Crystal, Symmetry, Case, Theory, Remark, Effective mass of electrons [m₀]
thiourea, "P2_12_12, orthorhombic", -, HSE06+D3(BJ), -, 1.17
ordered PbSe0.75Te0.25, "P4mm, tetragonal", -, LDA, doubtful: the gap is so narrow that the bands may be inverted, 0.20
K3NbSe2Te2, "Fmm2, orthorhombic", -, PBEsol+D3(BJ), -, 0.91
Ba2ZrSnO6, P4/mmm, -, LDA, -, 0.32
TlLi2BiCl6 (thallium lithium bismuth chloride), "R-3, rhombohedral", at 2 gigapascals, GLLB-SC, -, 0.84
ordered Mg0.75Cd0.25O, "Cmmm, orthorhombic", -, HSE06, -, 0.31
C2H4N2Se2, "P2_1/c, monoclinic", -, r²SCAN, -, 1.09
Rb3K2AgSb2 (rubidium potassium silver antimonide), "R-3m, rhombohedral", -, r2SCAN+SOC, -, 0.20
C8H4N2S2, "P2_1/c, monoclinic", -, PBEsol+D3(BJ), doubtful, 6.96
silicon diselenide, "P-3m1, trigonal", +0.75% biaxial strain parallel to (0001), LDA (VWN), -, 0.31
monoclinic benzene (C6H6), -, at 1.5 gigapascals, HSE06+D3, -, 1.18
LuSeO3F, "P-1, triclinic", -1.5% biaxial strain parallel to (001), PBEsol, doubtful, 1.85
Ca2ZnSO6, "R-3, rhombohedral", -, mTASK, -, 0.50
C10H24As2O4, "C2/m, monoclinic", -, HLE16, doubtful, 2.34
Ca2SF2, "P-3m1, trigonal", -, PBEsol, -, 0.63
nitrogen, "P6_3/mmc, hexagonal", -1% biaxial strain parallel to (0001), GLLB-SC, doubtful: the differences between the cells may be largely numerical noise or rounding, 3.77
Al4N3P, Cm, -, LDA, -, 0.28
Li2PbGeS3Se, Cmm2, Cm order with 44% unlike pairs, PBEsol, doubtful: it relaxed to a cell whose proportions differ from the given one's by over 8%, 0.44
BaZnO2, P3121, "+2% uniaxial strain along [0001], other dimensions held", WC, -, 0.35
arsenic monoselenide, "P2_1/c, monoclinic", -, r2SCAN+D3(BJ), -, 0.61
BeCN2, "I-42d, tetragonal", -0.75% biaxial strain parallel to (001), HSE06, -, 0.86
TlCaSbCl6, P312, -, PBEsol, -, 1.20
monoclinic AgCNS, -, "uniaxial ε_[100] = +3%, ε⊥ = 0", PBEsol, -, 0.66
Mg2SiGeO6, C2/m, -, PBEsol, -, 0.35